Calculated properties

r²SCAN predicts that Al₆Fe in Cmcm, No. 63 has an ω_p (E ∥ a) of 1.8 eV, a b-axis plasma energy of 4.1 eV and a Drude plasma energy ħω_p in the c direction of 3.4 eV. r²SCAN predicts that CuLaMg₄ in P-62m, No. 189 has an ω_p (E ∥ a) of 2.4 eV and a Drude plasma energy ħω_p in the c direction of 4.9 eV. r²SCAN predicts that BNZr₄ in Imma, No. 74 has an ω_p (E ∥ a) of 2.9 eV, a b-axis plasma energy of 2.6 eV and a Drude plasma energy ħω_p in the c direction of 2.5 eV. r²SCAN predicts that SrPd in Cmcm has an ω_p (E ∥ a) of 1.8 eV, a b-axis plasma energy of 1.9 eV and a Drude plasma energy ħω_p in the c direction of 2.1 eV. r²SCAN predicts that AsSc₄Te₃ in Cmmm, No. 65 has a plasma frequency ω_p of 3.0 eV, a square root of the mean-square Fermi velocity of 0.38 ×10⁶ m/s, a N(E_F) for both spins of 0.56 per eV per atom, an electron-phonon coupling parameter λ_ep of 0.31, a transport electron-phonon coupling constant of 0.35 and an energy below which phonons contribute 50% of the transport coupling constant λ_tr of 19 meV. PBEsol + spin-orbit coupling gives SrNiSn3 in I4mm an ω_p (E ∥ a) of 4.3 eV and a Drude plasma energy ħω_p in the c direction of 3.7 eV. r²SCAN predicts that tetragonal WSi2 in I4/mmm has a plasma frequency ω_p of 2.7 eV, a square root of the mean-square Fermi velocity of 0.77 ×10⁶ m/s, a N(E_F) for both spins of 0.06 per eV per atom, an electron-phonon coupling parameter λ_ep of 0.08, a transport electron-phonon coupling constant of 0.07 and an energy below which phonons contribute 50% of the transport coupling constant λ_tr of 32 meV. Measurements on WSi2 (I4/mmm) find a plasma energy of 1.7 eV (in the basal plane, optical). r²SCAN predicts that Al₃Au₄ in I4/mmm, No. 139 has a plasma frequency ω_p of 4.8 eV, a square root of the mean-square Fermi velocity of 1.05 ×10⁶ m/s, a ħω_ln of 7.1 meV, an α²F(ω)/ω-weighted RMS phonon energy of 14 meV, an electron-phonon coupling constant λ times mean square phonon energy of 66 meV² and a phonon energy at 50% of the integrated e-ph coupling strength λ of 5.4 meV. PBEsol + spin-orbit coupling gives AlCuIrMg₃Y₃ in P-6, No. 174 an ω_p (E ∥ a) of 2.4 eV and a Drude plasma energy ħω_p in the c direction of 4.0 eV. PBEsol + spin-orbit coupling gives ZrSiTe (zirconium silicon telluride) in P4/nmm, No. 129 a plasma frequency ω_p of 1.8 eV, a square root of the mean-square Fermi velocity of 0.52 ×10⁶ m/s, a N(E_F) for both spins of 0.09 per eV per atom, an electron-phonon coupling parameter λ_ep of 0.09, a transport electron-phonon coupling constant of 0.09 and an energy below which phonons contribute 50% of the transport coupling constant λ_tr of 26 meV. r²SCAN gives Ba5Al5Pb in P-6m2 an ω_p (E ∥ a) of 2.4 eV and a Drude plasma energy ħω_p in the c direction of 2.0 eV. r²SCAN gives NbPSe in Immm, No. 71 a plasma frequency ω_p of 3.0 eV, a square root of the mean-square Fermi velocity of 0.42 ×10⁶ m/s, a N(E_F) for both spins of 0.33 per eV per atom, an electron-phonon coupling parameter λ_ep of 0.42, a transport electron-phonon coupling constant of 0.46 and an energy below which phonons contribute 50% of the transport coupling constant λ_tr of 23 meV. PBEsol + spin-orbit coupling predicts that BaPt2Ga4 in Immm has an ω_p (E ∥ a) of 6.0 eV, a b-axis plasma energy of 4.2 eV and a Drude plasma energy ħω_p in the c direction of 3.8 eV. PBEsol + spin-orbit coupling predicts that Ca₂MgPt₂ in Immm, No. 71 has a plasma frequency ω_p of 4.5 eV, a square root of the mean-square Fermi velocity of 0.61 ×10⁶ m/s, a ħω_ln of 13 meV, an α²F(ω)/ω-weighted RMS phonon energy of 17 meV, an electron-phonon coupling constant λ times mean square phonon energy of 63 meV² and a phonon energy at 50% of the integrated e-ph coupling strength λ of 13 meV. r²SCAN predicts that AuBiYb in P6₃mc, No. 186 has an ω_p (E ∥ a) of 1.9 eV and a Drude plasma energy ħω_p in the c direction of 1.5 eV. r²SCAN predicts that beta1-trinickel silicide has a plasma frequency ω_p of 2.0 eV, a square root of the mean-square Fermi velocity of 0.16 ×10⁶ m/s, a ħω_ln of 19 meV, an α²F(ω)/ω-weighted RMS phonon energy of 25 meV, an electron-phonon coupling constant λ times mean square phonon energy of 78 meV² and a phonon energy at 50% of the integrated e-ph coupling strength λ of 21 meV.